First-principles data

The Vac_S^× defect (next to 6 W) in hexagonal ZrWCS (P-6m2, hexagonal) (32-atom cell) was studied in PBEsol, where its density of states N(E) averaged over approximately EF ± 0.4 eV equals 0.382 states/eV per atom. Within PBEsol, the Zr_Y defect in tetragonal YCuAsP (P4/nmm, tetragonal) (1 in 8) is found to have a density of states N(E) averaged over approximately EF ± 0.4 eV of 0.182 states/eV per atom. MoSn3O8 (Cmmm) was studied in vdW-DF2, where its density of states N(E) averaged over approximately EF ± 0.4 eV equals 0.267 states/eV per atom, its electron spin polarization in an energy window around EF equals 6.06 % and its maximum local spin moment equals 0.530 Bohr magnetons. Within PBEsol, the Vac_Ge^× defect in A15 triniobium germanide (Pm-3n, cubic) (32-atom cell) (remark: doubtful: the average over energy may be far from the value at the Fermi level itself, and can even change the other way) is found to have a density of states N(E) averaged over approximately EF ± 0.4 eV of 1.103 states/eV per atom. The O_i^× defect in hexagonal ZrN (zirconium(III) nitride) (P6_3/mmc, hexagonal) (36-atom cell) was studied in PBEsol, where its density of states N(E) averaged over approximately EF ± 0.4 eV equals 0.254 states/eV per atom. Within GFN1-xTB (tight binding), the Ta_Nb defect (site 2 of 2) in orthorhombic Nb2WMoS8 (Pmm2, orthorhombic) (1 in 4) (remark: doubtful: it relaxed to a cell whose proportions differ from the given one's by over 8%) is found to have a density of states N(E) averaged over approximately EF ± 0.4 eV of 0.489 states/eV per atom. trigonal PdNiSi (P31m, trigonal) was studied in LDA, where its density of states N(E) averaged over approximately EF ± 0.4 eV equals 0.234 states/eV per atom. Within revPBE, the Mn_Ag defect in Ag (metallic silver) (1 in 27) (remark: doubtful: the k-mesh, or the interpolation on it, may be too coarse) is found to have a density of states N(E) averaged over approximately EF ± 0.4 eV of 0.299 states/eV per atom and an electron spin polarization in an energy window around EF of -6.53 %. Within MS2, tetragonal LaZnO2 (P4/mmm, tetragonal) is found to have a density of states N(E) averaged over approximately EF ± 0.4 eV of 0.252 states/eV per atom. Within PBEsol, the N_C defect (next to 4 Si) in hexagonal TaSiC2 (P6_3mc, hexagonal) (12.5% N) is found to have a density of states N(E) averaged over approximately EF ± 0.4 eV of 0.307 states/eV per atom. PbSiGe2 (R3m) was studied in LDA, where its density of states N(E) averaged over approximately EF ± 0.4 eV equals 0.106 states/eV per atom. rhombohedral W2CTa (R-3m, rhombohedral) was studied in BLYP, where its density of states N(E) averaged over approximately EF ± 0.4 eV equals 0.600 states/eV per atom.